Computed values

We ran HSE06 on Ba2InAlO5 (P63/mmc) and found that its HSE06 minimum same-k energy spacing from the lowest conduction band to the next near the conduction band minimum (up to 5 eV) is 0.19 eV.
We ran r2SCAN on Nd$_{2}$GaTe (R-3m) and found that its formation energy is -1.2 eV/atom.